## Ni$_{3}$Cu$_{2}$Zn$_{2}$ in C2/m
r2SCAN results
electric field gradient V$_{zz}$ at Cu: -1.64 ×10²¹ V/m²
Cu quadrupolar asymmetry parameter η$_{Q}$: 0.99
Cu quadrupolar coupling constant C$_{Q}$ (absolute value): 8.74 MHz
highest-frequency Cu NQR line: 5.03 MHz
electric field gradient V$_{zz}$ at Zn: -1.52 ×10²¹ V/m²
Zn quadrupolar asymmetry parameter η$_{Q}$: 0.82

## YAuTe$_{2}$ in Ima2
r2SCAN+rVV10 results
electric field gradient V$_{zz}$ at Y: 4.72 ×10²¹ V/m²
Y quadrupolar asymmetry parameter η$_{Q}$: 0.36